Computed values

[r2SCAN meta-GGA] Mg2CdZn2S5 [I-4m2], temp. 300 K: frequency below which heat is carried (50%) = 43 cm-1, frequency below which heat is carried (90%) = 130 cm-1
[r2SCAN meta-GGA] half-Heusler LiZnSb, temp. 300 K: frequency below which heat is carried (50%) = 54 cm-1, frequency below which heat is carried (90%) = 86 cm-1